Computed values

Crystal; Symmetry; Case; Method; Remark; Result
AuSn₄Sb₃; Pmn2₁; (010) face, 8.0 Å film; DFT-PBEsol; -; CBM depth below vacuum 4.36 eV
LiAuH₂; R3̄m; -; mBEEF; doubtful: it includes the strain energy of another functional's geometry; formation energy -0.28 eV per atom